DFT results

Within r2SCAN+rVV10, HCOOH on fluorinated anatase TiO<sub>2</sub>(101) (5.2 terminal and 5.2 bridging F per nm²) (coverage 0.86 per nm², intact) is found to have a closest bonding distance of adsorbate O to surface Ti of 2.19 Å, a shortest O-H···F hydrogen bond length, from adsorbate H to acceptor F of 1.78 Å, a largest change in C–O bond distance upon adsorption of -0.047 Å, a largest change in O–H bond distance upon adsorption of 0.016 Å and a largest change in C–H bond distance upon adsorption of -0.006 Å.